- bare ruthenium(0001), reaction Ru(PhEt)(Et-chd) → Ru(PhEt)* + Et-chd* (Ru(PhEt)(Et-chd) = (1-ethyl-1,4-cyclohexadiene)(ethylbenzene)ruthenium) at a full inhibitor layer of bis(dimethylamino)dimethylsilane (bound by SiMe2(NMe2)2 → SiC6H17N2* + ½ H2; 1.9 per nm²), supercell area of 1.57 nm²: optB88-vdW//r2SCAN+rVV10 (remark: not checked against measurements; a higher saddle may lie on the way; from a constrained structure, not a true saddle; the inhibitors move aside, over an unknown barrier) transition-state energy (relative to the separated reactants) 2.35 eV, activation barrier (from the adsorbed state) 3.33 eV, shift of the transition-state energy by the inhibitor (inhibited less uninhibited surface, each at its best site) 4.17 eV
- non-crystalline Si3N4, reaction Si-N + HF → Si-F + H-N of one molecule with one Si-N bond, single 1.66 Å bond picked for low TS energy, attacked Si 4-fold coordinated by N, leaving N 3-fold coordinated by Si with its other bonds at 113° and 121° to this one: r2SCAN+rVV10 (remark: barely checked against measurements; a learned potential made the glass; probably about 0.2 eV too low, to judge by coupled cluster on molecules; the attacked bond doesn't fully break) transition-state energy (relative to the free gas and the empty glass) -0.34 eV, activation barrier (from the molecule's lowest state beside the bond) 0.30 eV
- amorphous Al2O3 with 7.2 OH per nm², reaction O-H* + HfCl4 → O-HfCl3* + HCl at a full inhibitor layer of (dimethylamino)trimethylsilane (bound by SiMe3(NMe2) + H* → SiC3H9* + C2H7N; 2.7 per nm²), 1.11 nm² cell: HSE06-D3(BJ)//r2SCAN+rVV10 (remark: not checked against measurements; one patch of a glass that a learned potential made; the slab has a lower form) transition-state energy (relative to the separated reactants) -0.16 eV, activation barrier (from the adsorbed state) 0.77 eV, shift of the transition-state energy by the inhibitor (inhibited less uninhibited surface, each at its best site) 1.72 eV, reaction energy (from the separated reactants to the adsorbed products) -0.35 eV, reaction energy (from the separated reactants to the separated products) -0.32 eV
- bare tungsten(110), reaction Hf(OiPr)4 → C12H27HfO4* + H* (by C-H scission; Hf(OiPr)4 = tetraisopropoxohafnium) at a full inhibitor layer of (dimethylamino)trimethylsilane (bound by SiMe3(NMe2) → SiC5H14N* + ½ H2; 2.0 per nm²), supercell area of 1.48 nm²: rev-vdW-DF2//r2SCAN+rVV10 (remark: not checked against measurements; an unconfirmed saddle; the inhibitors move aside, over an unknown barrier) transition-state energy (relative to the separated reactants) 0.66 eV, activation barrier (from the adsorbed state) 1.38 eV, shift of the transition-state energy by the inhibitor (inhibited less uninhibited surface, each at its best site) 3.42 eV